DFT results

| formula | space group | system | theory | surface energy σ [J m-2] |
|---|---|---|---|---|
| CaPdAgZn | R3m, #160 | (11-20) slab, 6.6 Å film | r2SCAN+SOC | 0.98 |